1. Ag7HgAl4 (C2/m), far pair: HSE06 density of states N(E) averaged over approximately EF ± 0.4 eV 0.218 states/eV per atom
2. (10-10)-oriented BaPdGe2 surface (R-3m), 12.4 Å film: HSE12s E_vac − EF 3.4 eV
3. Ti3Si5C8 (P3m1), P substituting for Si (site 1 of 5), 5% P: r²SCAN calculated largest gap near EF 0.876 eV, calculated occupied-unoccupied gap 0.000 eV
4. Sb4Se3 (C2/m), Cl atom occupying a Se lattice site (site 3 of 3), 1 in 18: TM density of states N(E) averaged over approximately EF ± 0.4 eV 0.222 states/eV per atom
5. (101)-oriented CoIn2 surface (I4/mcm), 6.3 Å film: HSE06 calculated band gap 0.0 eV
6. Sc2Ni3Sn2 (Cm): BEEF-vdW V/N 17 Å3/atom
7. TiV2Ir (P4_2/mmc), neutral antisite vanadium on the Ir sublattice, 32-atom cell, from the pure elements: N12 (remark: doubtful: it includes the strain energy of another functional's geometry) energy of formation 2.4 eV
8. MnCoPtGa, (110)-oriented film, about 8 Å thick: r²SCAN net magnetic moment μ 1.4 μB/atom
9. (100)-oriented Co2NiB surface (I-4), 8.4 Å film: HSE06 calculated band gap 0.0 eV
10. PdIn2 (I4/mcm): PBEsol V/N 20 Å3/atom
11. Sc4As2PSe (P4/mmm): LDA density of states N(E) averaged over approximately EF ± 0.4 eV 0.247 states/eV per atom, E_mix (ref. Sc4As3Se and Sc4P3Se, both Pm-3m) 5.761 meV/atom
12. Fr4TeO5 (I4), vanadium atom occupying a Te lattice site, 1 in 4: r²SCAN+D3(BJ)-ATM (remark: doubtful: the cell's symmetry or starting geometry may have kept it from a lower structure) ΔE_sub -3.5 eV
13. BaIr2PdGa4 (R-3m), neutral Pd vacancy, 32-atom cell: SG4 density of states N(E) averaged over approximately EF ± 0.4 eV 0.413 states/eV per atom
14. NbMn2S6 (C2/m), sheet, 1 layer: HSE06+D3(BJ) highest spin moment of any atom 3.450 μ_B
15. SnTe3 (P4/mmm), As atom occupying a Sn lattice site, 1 in 8: r²SCAN ΔE_sub 1.2 eV
16. HHgOF (P2_12_12_1), N atom occupying an O lattice site, 1 in 8: HSE06+D3(BJ) calculated occupied-unoccupied gap 1.445 eV, total spin moment per cell 1 μ_B, highest spin moment of any atom 0.311 μ_B
17. Al4InGaSe6 (Cm): PET-OMAD-S+D3(BJ) (machine-learned potential) formation energy from the elements -0.6 eV/atom
18. PtCoCu2 (I-4m2): r²SCAN V/N 13 Å3/atom
19. SrIrSi (P4/nmm), (100) surface, 8.2 Å film: HSEsol calculated band gap 0.0 eV
20. (010)-oriented CaY5Se6 surface (C2/m), 12.1 Å film: PBEsol E_vac − EF 2.9 eV
21. TeI4 (P-1), Sb atom occupying a Te lattice site, 1 in 6: HSE06+D3(BJ) calculated largest gap near EF 1.556 eV, calculated occupied-unoccupied gap 0.000 eV
22. ZrNi2 (I4/mmm): r²SCAN density of states N(E) averaged over approximately EF ± 0.4 eV 0.814 states/eV per atom
23. TiNbMnRu (P4mm), (110) surface, 6.4 Å film: PBEsol+SOC E_vac − EF 4.5 eV
24. Mn2FePtPd8 (Cm): PET-OMat-S (machine-learned potential) Hill-averaged shear modulus GH 59.40 GPa, E_VRH 157.8 GPa, highest zone-center phonon frequency of the computed cell 224.1 cm^-1, isotropic Poisson ratio (VRH) 0.329, polycrystalline P-wave velocity 4.554 km/s, transverse sound velocity vt of the polycrystalline aggregate 2.300 km/s